DFT results

YCsO2 in P6_3/mmc, no. 194
functional: r2SCANh
calculated Eg: 4.1 eV

Os8Y3B6 in Fmmm, no. 69
functional: GGA-PBE
atomic volume: 14 A^3/atom

CoSiP in Pmn2_1, no. 31
functional: r²SCAN
shear modulus G: 94.6 GPa
Young modulus: 239 GPa

MoCdF6 in R-3, no. 148
functional: r2SCAN+U
atomic volume: 15 A^3/atom

Co2TeSe3 in Pc
functional: r²SCAN
maximum local moment m_max: 1.22 μB
magnetization: 0.21 T
absolute DOS spin polarization at EF: 100 %
energy change from FM to the most stable non-FM ordering: 68 meV per magnetic atom

LaFeCoSi2 in I-4m2
functional: r²SCAN
calculated Eg: 0.0 eV

NaP2N3F2 in P3
functional: HSE06
atomic volume: 13 A^3/atom

Cu2Co15Th2 in R-3m, no. 166, transition: Curie
functional: r²SCAN
ΔE (magnetically ordered → spin-disordered): 228 meV per spin
ratio of spin-disordered to spin-ordered local moment magnitude: 86 %
pressure change on spin disordering: 0.3 GPa

PbTiO3 in Fd-3m
functional: r2SCAN+U
net spin moment: 0.0 μB/atom

PtMnAs in Pmmn, no. 59
functional: r²SCAN
maximum local moment m_max: 4.01 μB
magnetization: 0.94 T
absolute DOS spin polarization at EF: 27 %
energy change from FM to the most stable non-FM ordering: 30 meV per magnetic atom

BaIrSbF in P4/nmm
functional: r²SCAN
shear modulus G: 37 GPa
Young modulus: 95 GPa

CaCu5-type Ni5Y
functional: r²SCAN
maximum local moment m_max: 0.51 μB
magnetization: 0.28 T
absolute DOS spin polarization at EF: 52 %
energy change from FM to the most stable non-FM ordering: 25 meV per magnetic atom